Calculated properties

rhombohedral WCl3 [R-3]; r2SCAN+rVV10//rev-vdW-DF2 (remark: not checked against measurements; has imaginary modes; open d shells are described poorly without a U); harmonic formation enthalpy at 298 K relative to solid W and gaseous Cl2 at 1 bar -1.029 eV atom⁻¹
gas-phase ligand-exchange reaction MoF6 + SiH2Cl2 → MoHF5 + SiHCl2F; transition-state theory with Eckart tunneling on ωB97M-V//ωB97X-D3(BJ) (remark: not checked against measurements); log₁₀ of the second-order rate constant (cm³ molecule⁻¹ s⁻¹) in the infinite-pressure limit at 100 °C -27.0; log₁₀ of the second-order rate constant (cm³ molecule⁻¹ s⁻¹) in the infinite-pressure limit at 200 °C -24.4; log₁₀ of the second-order rate constant (cm³ molecule⁻¹ s⁻¹) in the infinite-pressure limit at 300 °C -22.8; log₁₀ of the second-order rate constant (cm³ molecule⁻¹ s⁻¹) in the infinite-pressure limit at 400 °C -21.5